hexagonal BN, Ru-on-B substitution (RuB) / r²SCAN+rVV10 with HSE06 band edges / unpaired electron count at charge +2 1 / unpaired electron count at charge +1 0.00 / unpaired electron count at charge 0 1 / unpaired electron count at charge -1 0.00 / unpaired electron count at charge -2 1 / unpaired electron count at charge -3 0.00
Ba2 O6 Sr1 Te1 (R-3), La-on-Sr substitution (LaSr), growth conditions most conducive to defect formation / r²SCAN with HSE06 band edges / ΔH_f (E_F = E_VBM + E_g/2) -0.42 eV
minrecordite CaZn(CO₃)₂ / r²SCAN with HSE06 band edges (remark: only lower bounds) / E_C − E_F at the n-type dopability limit 2.01 eV
Gd₁.₇₅Bi₀.₂₅Sn₂O₇ (Fd-3m), statistically disordered mixed crystal / r²SCAN / average nearest-neighbor distance d(Gd–O) 2.47 Å / average nearest-neighbor distance d(Bi–O) 2.52 Å
Ag2 O9 Ti4 (C2/m), Co-on-Ti substitution (CoTi), Wyckoff site 4i, x = 0.3, y = 0, z = 0.61 / DD-RSH-CAM / (−2/−3) defect level above the top of the valence band 3.39 eV / (−2/−3) defect level below the bottom of the conduction band 0.85 eV
η-AuSn₄ (Ccce), single nickel impurity atom / r²SCAN (remark: it replaces Au; with a chemical potential of -0.29 eV for the replaced atom) / solution energy referenced to the solute's elemental chemical potential -0.42 eV
orthorhombic Si₂N₂O (Cmc2₁), F diffusing interstitially, 1- charge state / r²SCAN / [0 0 1] migration barrier 0.97 eV / activation barrier for migration along the (1 0 0) plane (upper bound) 1.99 eV
In1 Sb1, In on the Sb site (InSb), growth conditions most conducive to defect formation / r²SCAN+rVV10 with HSE06 band edges (remark: further charges may be stable) / ΔH_f (E_F = E_VBM + E_g/2) 1.31 eV